According to DFT (r2SCAN), Au_Si at the 30° Shockley partial in Si in Fd3̄m (Burgers vector 1/6⟨112⟩, line along ⟨110⟩, glide plane (111), core structure: glide set, with its core atoms paired along the line, one defect per 15.4 Å of line) (remark: this method missed its lab check; may be wrong, to judge by measurements) has a segregation energy from the bulk (charge state 0) to the dislocation core (charge state -1), Fermi level at mid-gap, sign chosen so that positive means attraction of 1.40 eV.
According to harmonic transition-state theory on RPBE//rev-vdW-DF2, decomposition of surface-bound Ir(cyclo-CH₂CHCHCHCHCH) to adsorbed Ir and adsorbed cyclo-CH₂CHCHCHCHCH on iridium (211) (remark: a lower path, on which other bonds change too, may exist) has a log₁₀ of the forward rate constant kf (s⁻¹) at 200 °C of 2.0, a log₁₀ of the forward rate constant kf (s⁻¹) at 300 °C of 3.9, a log₁₀ of the forward rate constant kf (s⁻¹) at 400 °C of 5.3 and a log10 of the backward rate constant in site⁻¹ s⁻¹ at 300 °C and unit coverages of 4.5.